- Cd-doped GaN (P63mc, 2.08% of Ga sites substituted, 9.2×10²⁰ cm⁻³), periodic array of neutral dopants, at the undoped r2SCAN lattice, no spin-orbit coupling: LAK on r2SCAN geometries (remark: not checked against measurements) shift of the valence band edge on doping (aligned at the host's cores) 0.118 eV, spectral weight kept by the valence band edge 72 %, share of the valence band edge on Cd 4.5 %, spin splitting of the valence band edge (minority minus majority) 0.090 eV, shift of the conduction band edge on doping (aligned at the host's cores) 0.031 eV, spectral weight kept by the conduction band edge 99 %
- heavily aluminum-doped β-Ga2O3 (C2/m) with dopants occupying 8.33% of the gallium sites (3.2×10²¹ atoms/cm³), periodic array of neutral dopants, site beside 6 O, at the undoped r2SCAN lattice, site symmetry m, no spin-orbit coupling: LAK on r2SCAN geometries (remark: not checked against measurements; another form is close in energy, and other methods may prefer it) shift of the valence band edge on doping (aligned at the host's cores) 0.043 eV, spectral weight kept by the valence band edge 98 %, share of the valence band edge on Al 0.1 %, shift of the conduction band edge on doping (aligned at the host's cores) 0.088 eV, spectral weight kept by the conduction band edge 99 %, share of the conduction band edge on Al 2.1 %
- 3C-SiC (F-43m) with Sn on 3.7% of the Si sites (1.8×10²¹ cm⁻³), periodic array of neutral dopants, at the undoped r2SCAN lattice, no spin-orbit coupling: DFT (r2SCAN) (remark: not checked against measurements) shift of the valence band edge on doping (aligned at the host's cores) 0.059 eV, spectral weight kept by the valence band edge 88 %, share of the valence band edge on Sn 5.5 %, shift of the conduction band edge on doping (aligned at the host's cores) 0.015 eV, spectral weight kept by the conduction band edge 98 %, share of the conduction band edge on Sn 4.7 %
- hexagonal GaN (P63mc) with Ge substituting for 2.78% of the Ga atoms (1.2×10²¹ cm⁻³), periodic array of neutral dopants, at the undoped r2SCAN lattice, no spin-orbit coupling: LAK on r2SCAN geometries (remark: not checked against measurements) shift of the valence band edge on doping (aligned at the host's cores) -0.044 eV, spectral weight kept by the valence band edge 96 %, share of the valence band edge on Ge 0.2 %, shift of the conduction band edge on doping (aligned at the host's cores) -0.117 eV, spectral weight kept by the conduction band edge 98 %, share of the conduction band edge on Ge 2.4 %
- 0.463 at.% Te-substituted Ge (Fd-3m, impurity density 2.0×10²⁰ cm⁻³), periodic array of neutral dopants, at the undoped r2SCAN lattice, no spin-orbit coupling, conduction band edge taken at L: TASK on r2SCAN geometries (remark: not checked against measurements; its carriers are neither clearly free nor bound) shift of the valence band edge on doping (aligned at the host's cores) -0.032 eV, spectral weight kept by the valence band edge 99 %, share of the valence band edge on Te 0.6 %, spin splitting of the valence band edge (minority minus majority) 0.003 eV, shift of the conduction band edge on doping (aligned at the host's cores) -0.060 eV, spectral weight kept by the conduction band edge 92 %
- Si3Ge (P-4m2) with P on 12.5% of the Ge sites (1.5×10²¹ cm⁻³), ordered alloy, periodic array of neutral dopants, at the undoped r2SCAN lattice, no spin-orbit coupling: LAK on r2SCAN geometries (remark: not checked against measurements) shift of the valence band edge on doping (aligned at the host's cores) -0.119 eV, spectral weight kept by the valence band edge 96 %, share of the valence band edge on P 2.2 %, shift of the conduction band edge on doping (aligned at the host's cores) -0.144 eV, spectral weight kept by the conduction band edge 96 %, share of the conduction band edge on P 8.7 %
- Hf-doped ZnO (P63mc, 2.08% of Zn sites substituted, 8.8×10²⁰ cm⁻³), periodic array of neutral dopants, at the undoped r2SCAN lattice, no spin-orbit coupling: DFT (r2SCAN) (remark: not checked against measurements) shift of the valence band edge on doping (aligned at the host's cores) -0.012 eV, spectral weight kept by the valence band edge 87 %, share of the valence band edge on Hf 0.1 %, shift of the conduction band edge on doping (aligned at the host's cores) -0.049 eV, spectral weight kept by the conduction band edge 99 %, share of the conduction band edge on Hf 1.1 %
- GaAs (F-43m) with Mg on 3.7% of the Ga sites (8.1×10²⁰ cm⁻³), periodic array of neutral dopants, at the undoped r2SCAN lattice, no spin-orbit coupling: TASK on r2SCAN geometries (remark: not checked against measurements) shift of the valence band edge on doping (aligned at the host's cores) 0.071 eV, spectral weight kept by the valence band edge 97 %, share of the valence band edge on Mg 0.5 %, shift of the conduction band edge on doping (aligned at the host's cores) 0.068 eV, spectral weight kept by the conduction band edge 92 %, share of the conduction band edge on Mg 0.0 %
- InP (F-43m) with Ge on 6.25% of the In sites (1.2×10²¹ cm⁻³), periodic array of neutral dopants, at the undoped r2SCAN+rVV10 lattice, no spin-orbit coupling: DFT (r2SCAN) (remark: not checked against measurements; its carriers are neither clearly free nor bound) shift of the valence band edge on doping (aligned at the host's cores) -0.065 eV, spectral weight kept by the valence band edge 98 %, share of the valence band edge on Ge 0.6 %, spin splitting of the valence band edge (minority minus majority) 0.005 eV
- 3C-SiC (F-43m) with Te on 1.56% of the Si sites (7.6×10²⁰ cm⁻³), periodic array of neutral dopants, at the undoped r2SCAN lattice, no spin-orbit coupling: LAK on r2SCAN geometries (remark: not checked against measurements) shift of the valence band edge on doping (aligned at the host's cores) -0.043 eV, spectral weight kept by the valence band edge 98 %, share of the valence band edge on Te 0.2 %, shift of the conduction band edge on doping (aligned at the host's cores) -0.173 eV, spectral weight kept by the conduction band edge 97 %, share of the conduction band edge on Te 9.2 %
- Ga-doped ZnO (P63mc, 2.08% of Zn sites substituted, 8.8×10²⁰ cm⁻³), periodic array of neutral dopants, at the undoped r2SCAN lattice, no spin-orbit coupling: DFT (r2SCAN) (remark: not checked against measurements) shift of the valence band edge on doping (aligned at the host's cores) -0.027 eV, spectral weight kept by the valence band edge 94 %, share of the valence band edge on Ga 0.1 %, shift of the conduction band edge on doping (aligned at the host's cores) -0.070 eV, spectral weight kept by the conduction band edge 99 %, share of the conduction band edge on Ga 1.8 %
- Si3Ge (P-4m2) doped with arsenic to 7.5×10²⁰ cm⁻³ (6.25% of the germanium sites), ordered alloy, periodic array of neutral dopants, at the undoped r2SCAN lattice, no spin-orbit coupling: HSE06 on r2SCAN geometries (remark: not checked against measurements) shift of the valence band edge on doping (aligned at the host's cores) -0.057 eV, spectral weight kept by the valence band edge 99 %, share of the valence band edge on As 1.4 %, shift of the conduction band edge on doping (aligned at the host's cores) -0.148 eV, spectral weight kept by the conduction band edge 93 %, share of the conduction band edge on As 5.6 %
- 1.85 at.% Ge-substituted Si (Fd-3m, impurity density 9.2×10²⁰ cm⁻³), periodic array of neutral dopants, at the undoped r2SCAN lattice, no spin-orbit coupling: DFT (r2SCAN) (remark: not checked against measurements) shift of the valence band edge on doping (aligned at the host's cores) 0.012 eV, spectral weight kept by the valence band edge 100 %, share of the valence band edge on Ge 3.2 %, shift of the conduction band edge on doping (aligned at the host's cores) 0.005 eV, spectral weight kept by the conduction band edge 100 %, share of the conduction band edge on Ge 2.0 %
- 2H-WSe2 (space group P63/mmc) with As replacing 1% of the Se atoms (3.2×10²⁰ cm⁻³), bulk layered crystal, periodic array of neutral dopants, at the undoped r2SCAN+rVV10 lattice, no spin-orbit coupling: LAK on r2SCAN+rVV10 geometries (remark: not checked against measurements) shift of the valence band edge on doping (aligned at the host's cores) 0.047 eV, spectral weight kept by the valence band edge 97 %, share of the valence band edge on As 1.5 %, shift of the conduction band edge on doping (aligned at the host's cores) 0.016 eV, spectral weight kept by the conduction band edge 99 %, share of the conduction band edge on As 0.1 %
- 2H-WS2:Ta (P63/mmc, 12.5% W-site substitution, [Ta] = 2.3×10²¹ cm⁻³), bulk layered crystal, periodic array of neutral dopants, at the undoped r2SCAN+rVV10 lattice, no spin-orbit coupling: TASK on r2SCAN+rVV10 geometries (remark: not checked against measurements) shift of the valence band edge on doping (aligned at the host's cores) 0.264 eV, spectral weight kept by the valence band edge 92 %, share of the valence band edge on Ta 10 %, shift of the conduction band edge on doping (aligned at the host's cores) 0.098 eV, spectral weight kept by the conduction band edge 90 %, share of the conduction band edge on Ta 1.5 %
- InGaZnO4 (R3m) with Si on 25% of the Ga sites (3.1×10²¹ cm⁻³), crystal with Ga and Zn in separate layers, periodic array of neutral dopants, at the undoped r2SCAN lattice, no spin-orbit coupling: HSE06 on r2SCAN geometries (remark: not checked against measurements) shift of the valence band edge on doping (aligned at the host's cores) -0.124 eV, spectral weight kept by the valence band edge 92 %, share of the valence band edge on Si 0.1 %, shift of the conduction band edge on doping (aligned at the host's cores) -0.383 eV, spectral weight kept by the conduction band edge 98 %, share of the conduction band edge on Si 3.5 %
- Ge-site-doped SiGe (F-43m) with 2.2×10²⁰ In atoms per cm³ (0.926% of that sublattice), ordered alloy, periodic array of neutral dopants, at the undoped r2SCAN lattice, no spin-orbit coupling: DFT (r2SCAN) (remark: not checked against measurements) shift of the valence band edge on doping (aligned at the host's cores) 0.062 eV, spectral weight kept by the valence band edge 93 %, share of the valence band edge on In 2.6 %, shift of the conduction band edge on doping (aligned at the host's cores) 0.017 eV, spectral weight kept by the conduction band edge 99 %, share of the conduction band edge on In 0.4 %
- InGaZnO4 (R3m) with Tl on 11.1% of the Ga sites (1.4×10²¹ cm⁻³), crystal with Ga and Zn in separate layers, periodic array of neutral dopants, at the undoped r2SCAN lattice, no spin-orbit coupling: LAK on r2SCAN geometries (remark: not checked against measurements) shift of the valence band edge on doping (aligned at the host's cores) 0.027 eV, spectral weight kept by the valence band edge 96 %, share of the valence band edge on Tl 0.1 %, shift of the conduction band edge on doping (aligned at the host's cores) -0.179 eV, spectral weight kept by the conduction band edge 96 %, share of the conduction band edge on Tl 9.4 %
- β-phase Ga2O3 (C2/m) doped on Ga sites to Nb/(Nb + Ga) = 2.5 at.% (9.5×10²⁰ Nb atoms/cm³), periodic array of neutral dopants, site beside 6 O, at the undoped r2SCAN lattice, site symmetry m, no spin-orbit coupling: TASK on r2SCAN geometries (remark: not checked against measurements; its carriers are neither clearly free nor bound) shift of the valence band edge on doping (aligned at the host's cores) -0.027 eV, spectral weight kept by the valence band edge 99 %, share of the valence band edge on Nb 0.1 %, spin splitting of the valence band edge (minority minus majority) 0.000 eV, shift of the conduction band edge on doping (aligned at the host's cores) 0.064 eV, spectral weight kept by the conduction band edge 88 %
- In2O3 (Ia-3) with Sn on 3.12% of the In sites (9.5×10²⁰ cm⁻³), periodic array of neutral dopants, site beside 6 O, at the undoped r2SCAN lattice, site symmetry -3, no spin-orbit coupling: DFT (r2SCAN) (remark: not checked against measurements; another form is close in energy, and other methods may prefer it) shift of the valence band edge on doping (aligned at the host's cores) -0.039 eV, spectral weight kept by the valence band edge 96 %, share of the valence band edge on Sn 0.1 %, shift of the conduction band edge on doping (aligned at the host's cores) -0.092 eV, spectral weight kept by the conduction band edge 99 %, share of the conduction band edge on Sn 2.3 %
- 4H-SiC (P63mc) with As on 0.781% of the Si sites (3.8×10²⁰ cm⁻³), periodic array of neutral dopants, site beside 4 C (quasi-cubic), at the undoped r2SCAN lattice, site symmetry 3m, no spin-orbit coupling: LAK on r2SCAN geometries (remark: not checked against measurements; another form is close in energy, and other methods may prefer it) shift of the valence band edge on doping (aligned at the host's cores) -0.013 eV, spectral weight kept by the valence band edge 100 %, share of the valence band edge on As 0.1 %, shift of the conduction band edge on doping (aligned at the host's cores) -0.041 eV, spectral weight kept by the conduction band edge 94 %, share of the conduction band edge on As 2.0 %
- InGaZnO4:Lu (R3m, 25% substitution on the Ga site, [Lu] = 3.1×10²¹ cm⁻³), crystal with Ga and Zn in separate layers, periodic array of neutral dopants, at the undoped r2SCAN lattice, no spin-orbit coupling: DFT (r2SCAN) (remark: not checked against measurements) shift of the valence band edge on doping (aligned at the host's cores) 0.010 eV, spectral weight kept by the valence band edge 96 %, share of the valence band edge on Lu 0.7 %, shift of the conduction band edge on doping (aligned at the host's cores) 0.182 eV, spectral weight kept by the conduction band edge 93 %, share of the conduction band edge on Lu 2.7 %
- GaN (P63mc) with S on 2.08% of the N sites (9.2×10²⁰ cm⁻³), periodic array of neutral dopants, at the undoped r2SCAN lattice, no spin-orbit coupling: LAK on r2SCAN geometries (remark: not checked against measurements) shift of the valence band edge on doping (aligned at the host's cores) -0.032 eV, spectral weight kept by the valence band edge 98 %, share of the valence band edge on S 0.9 %, shift of the conduction band edge on doping (aligned at the host's cores) -0.008 eV, spectral weight kept by the conduction band edge 98 %, share of the conduction band edge on S 0.7 %
- F-43m phase of GaAs with Al-for-Ga substitution at 6.25% of the Ga positions (doping level 1.4×10²¹ cm⁻³), periodic array of neutral dopants, at the undoped r2SCAN lattice, no spin-orbit coupling: LAK on r2SCAN geometries (remark: not checked against measurements) shift of the valence band edge on doping (aligned at the host's cores) -0.030 eV, spectral weight kept by the valence band edge 99 %, share of the valence band edge on Al 0.9 %, shift of the conduction band edge on doping (aligned at the host's cores) 0.064 eV, spectral weight kept by the conduction band edge 98 %, share of the conduction band edge on Al 1.3 %
- 2H-MoS2 (space group P63/mmc) with Nb replacing 4.17% of the Mo atoms (7.7×10²⁰ cm⁻³), bulk layered crystal, periodic array of neutral dopants, at the undoped r2SCAN+rVV10 lattice, no spin-orbit coupling: LAK on r2SCAN+rVV10 geometries (remark: not checked against measurements) shift of the valence band edge on doping (aligned at the host's cores) 0.080 eV, spectral weight kept by the valence band edge 96 %, share of the valence band edge on Nb 2.7 %, shift of the conduction band edge on doping (aligned at the host's cores) 0.034 eV, spectral weight kept by the conduction band edge 97 %, share of the conduction band edge on Nb 0.4 %
- In-site-doped InP (F-43m) with 7.3×10²⁰ Cd atoms per cm³ (3.7% of that sublattice), periodic array of neutral dopants, at the undoped r2SCAN+rVV10 lattice, no spin-orbit coupling: LAK on r2SCAN geometries (remark: not checked against measurements) shift of the valence band edge on doping (aligned at the host's cores) 0.104 eV, spectral weight kept by the valence band edge 93 %, share of the valence band edge on Cd 3.4 %, shift of the conduction band edge on doping (aligned at the host's cores) 0.060 eV, spectral weight kept by the conduction band edge 98 %, share of the conduction band edge on Cd 0.6 %
- F-43m phase of SiGe with P-for-Si substitution at 6.25% of the Si positions (doping level 1.5×10²¹ cm⁻³), ordered alloy, periodic array of neutral dopants, at the undoped r2SCAN lattice, no spin-orbit coupling: HSE06 on r2SCAN geometries (remark: not checked against measurements) shift of the valence band edge on doping (aligned at the host's cores) -0.104 eV, spectral weight kept by the valence band edge 97 %, share of the valence band edge on P 2.7 %, shift of the conduction band edge on doping (aligned at the host's cores) -0.130 eV, spectral weight kept by the conduction band edge 96 %, share of the conduction band edge on P 6.9 %
- InGaZnO4 (R3m) with Al on 4% of the Ga sites (4.9×10²⁰ cm⁻³), crystal with Ga and Zn in separate layers, periodic array of neutral dopants, at the undoped r2SCAN lattice, no spin-orbit coupling: LAK on r2SCAN geometries (remark: not checked against measurements) shift of the valence band edge on doping (aligned at the host's cores) -0.004 eV, spectral weight kept by the valence band edge 100 %, share of the valence band edge on Al 0.0 %, shift of the conduction band edge on doping (aligned at the host's cores) 0.016 eV, spectral weight kept by the conduction band edge 100 %, share of the conduction band edge on Al 0.4 %
- Si-site-doped SiGe (F-43m) with 2.2×10²⁰ N atoms per cm³ (0.926% of that sublattice), ordered alloy, periodic array of neutral dopants, at the undoped r2SCAN lattice, no spin-orbit coupling: TASK on r2SCAN geometries (remark: not checked against measurements) shift of the valence band edge on doping (aligned at the host's cores) -0.018 eV, spectral weight kept by the valence band edge 98 %, share of the valence band edge on N 0.6 %, spin splitting of the valence band edge (minority minus majority) 0.005 eV, shift of the conduction band edge on doping (aligned at the host's cores) 0.012 eV, spectral weight kept by the conduction band edge 94 %
- Si-site-doped SiGe (F-43m) with 8.7×10²⁰ B atoms per cm³ (3.7% of that sublattice), ordered alloy, periodic array of neutral dopants, at the undoped r2SCAN lattice, no spin-orbit coupling: DFT (r2SCAN) (remark: not checked against measurements) shift of the valence band edge on doping (aligned at the host's cores) 0.081 eV, spectral weight kept by the valence band edge 99 %, share of the valence band edge on B 2.0 %, shift of the conduction band edge on doping (aligned at the host's cores) 0.065 eV, spectral weight kept by the conduction band edge 99 %, share of the conduction band edge on B 0.9 %
- Si-site-doped SiGe (F-43m) with 2.2×10²⁰ C atoms per cm³ (0.926% of that sublattice), ordered alloy, periodic array of neutral dopants, at the undoped r2SCAN lattice, no spin-orbit coupling: DFT (r2SCAN) (remark: not checked against measurements) shift of the valence band edge on doping (aligned at the host's cores) -0.003 eV, spectral weight kept by the valence band edge 99 %, share of the valence band edge on C 0.5 %, shift of the conduction band edge on doping (aligned at the host's cores) 0.001 eV, spectral weight kept by the conduction band edge 99 %, share of the conduction band edge on C 0.5 %
- SiC (polytype 3C, space group F-43m, dopant Bi, Si-site dopant occupancy 6.25%, concentration 3.0×10²¹ cm⁻³), periodic array of neutral dopants, at the undoped r2SCAN lattice, no spin-orbit coupling: DFT (r2SCAN) (remark: not checked against measurements) shift of the valence band edge on doping (aligned at the host's cores) -0.120 eV, spectral weight kept by the valence band edge 91 %, share of the valence band edge on Bi 3.3 %, shift of the conduction band edge on doping (aligned at the host's cores) -0.068 eV, spectral weight kept by the conduction band edge 93 %, share of the conduction band edge on Bi 9.2 %